Calculated properties

DFT (r2SCAN) predicts that P on Ti's site in amorphous TiB2 (mean over sites) (remark: not checked against measurements; a learned potential made the glass; some hops end in hardly any well; some hops differ from the host atom's; only 2 sites gave a value; sites were chosen for an easy hop of the host's atom) has a vacancy-hop activation energy relative to Ti self-diffusion (migration barrier difference minus binding energy) of -1.17 eV. DFT (r2SCAN) predicts that Y on Ti's site in amorphous Ti42Si8N50 (mean over sites) (remark: not checked against measurements; a learned potential made the glass; some hops differ from the host atom's; other atoms move most in some hops; sites were chosen for an easy hop of the host's atom) has a vacancy-hop activation energy relative to Ti self-diffusion (migration barrier difference minus binding energy) of -0.74 eV. PBEsol on r2SCAN geometries predicts that beryllium in place of an titanium atom in amorphous Ru50Ti50 (mean over sites) (remark: the same calculation in r2SCAN missed its lab check; a learned potential made the glass; only 1 site gave a value; sites were chosen for an easy hop of the host's atom) has a vacancy-hop activation energy relative to Ti self-diffusion (migration barrier difference minus binding energy) of -0.27 eV. DFT (r2SCAN) predicts that antimony in place of an titanium atom in amorphous TiSi (mean over sites) (remark: not checked against measurements; a learned potential made the glass; some hops differ from the host atom's; only 2 sites gave a value; sites were chosen for an easy hop of the host's atom) has a vacancy-hop activation energy relative to Ti self-diffusion (migration barrier difference minus binding energy) of -0.32 eV.